Simulation summary

Crystal & Case & Method & Remark & Result \\
\hline
Zr(NEtMe)4 adsorbed on bare bixbyite Y2O3(111) & molecularly adsorbed at 0.52 per nm² & r2SCAN+rVV10 & not checked against measurements & adsorption energy (negative if bound) -3.36 eV \\
HfCl4 adsorbed on bare wurtzite ZnO(10-10) & coverage 0.75 per nm², intact & rev-vdW-DF2//r2SCAN+rVV10 & not checked against measurements & adsorption energy (negative if bound) -3.44 eV \\
acetic acid adsorbed on Si(100)-(2×1), with one OH and one H on each dimer, and every OH on the same side of the row & coverage 0.85 per nm², intact & rev-vdW-DF2//r2SCAN+rVV10 & not checked against measurements; at best metastable, as a reacted form is lower in r2SCAN+rVV10 & adsorption energy (negative if bound) -0.74 eV \\
(CH3)3CNH2 on N-terminated ε-TaN(10-11) & - & RPBE//rev-vdW-DF2 & the same calculation in rev-vdW-DF2 missed its lab check & adsorption energy (negative if bound) -1.05 eV; formation energy (against CH4(g), NH3(g) and H2(g)) 2.28 eV \\
AsH3 adsorbed on α-cristobalite SiO2(101) with 4.9 Si-CH3 per nm² & coverage 0.61 per nm², intact & rev-vdW-DF2//r2SCAN+rVV10 & not checked against measurements & adsorption energy (negative if bound) -0.17 eV \\
CF3C(O)CCOH adsorbed on Ir(211) & - & optB88-vdW//rev-vdW-DF2 & the same calculation in rev-vdW-DF2 missed its lab check & adsorption energy (negative if bound) -4.22 eV; formation energy (against H2O(g), CH4(g), HF(g) and H2(g)) 5.80 eV \\
EtOH adsorbed on amorphous InGaZnO4 with 6.9 OH per nm² & coverage 0.86 per nm², intact & RPBE-D3//r2SCAN+rVV10 & not checked against measurements; one small patch, and a learned potential made the glass; the surface is metastable, as it has a lower form & adsorption energy (negative if bound) -0.79 eV \\
O2 adsorbed on a free monolayer of MoS2 & coverage 0.72 per nm², intact & HSE06-D3//r2SCAN+rVV10 & not checked against measurements & adsorption energy (negative if bound) -0.11 eV \\
Al(CH3)Cl2 on the Al-terminated (001) surface of θ-phase CuAl2 & - & optB88-vdW//rev-vdW-DF2 & the same calculation in rev-vdW-DF2 missed its lab check & adsorption energy (negative if bound) -1.73 eV; formation energy (against Al(s), CH4(g), HCl(g) and H2(g)) -3.51 eV \\
SiHMe3 adsorbed on bare MgO(100) & molecularly adsorbed at 0.71 per nm² & ωB97M-V//r2SCAN+rVV10 & not checked against measurements & adsorption energy (negative if bound) -0.51 eV \\
SiBr3Cl on Si-terminated tetragonal WSi2(112) & - & RPBE//rev-vdW-DF2 & the same calculation in rev-vdW-DF2 missed its lab check & adsorption energy (negative if bound) 0.27 eV; formation energy (against HCl(g), SiH4(g), HBr(g) and H2(g)) -2.38 eV \\
MoOCl4 on Si-terminated tetragonal MoSi2(112) & - & r2SCAN+rVV10//rev-vdW-DF2 & the same calculation in rev-vdW-DF2 missed its lab check; the surface itself rearranges & adsorption energy (negative if bound) -3.27 eV; formation energy (against Mo(s), HCl(g), H2O(g) and H2(g)) -3.96 eV \\
AlEt3 adsorbed on bare Ge(100), with buckled dimers (p(2×2)) & molecularly adsorbed at 0.78 per nm² & RPBE-D3//r2SCAN+rVV10 & the same calculation in r2SCAN+rVV10 missed its lab check; counts from the monomer, though the vapour can be largely dimers; at best metastable, as a reacted form is lower in r2SCAN+rVV10 & adsorption energy (negative if bound) -0.97 eV \\
H/β-Si3N4(0001) (bare surface) & surface coverage 0.67 /nm² & RPBE-D3//r2SCAN+rVV10 & not checked against measurements; the surface is metastable, as it has a lower form & adsorption energy (negative if bound) -3.15 eV; adsorption energy (against half a free H2 molecule) -0.86 eV \\
HfCl4 adsorbed at bare 4H-SiC (11-20) & molecularly adsorbed at 0.93 per nm² & RPA@PBEsol//r2SCAN+rVV10 & not checked against measurements & adsorption energy (negative if bound) -2.83 eV \\
MoO2(acac)2 adsorbed on Mo(110) precovered with 24.0 B per nm² & 1.75 nm² cell, acac: acetylacetonate & RPBE//rev-vdW-DF2 & the same calculation in rev-vdW-DF2 missed its lab check on clean surfaces; a ligand has nearly left the adsorbed molecule; the search may have missed a lower arrangement of the layer & adsorption energy (negative if bound) -1.21 eV \\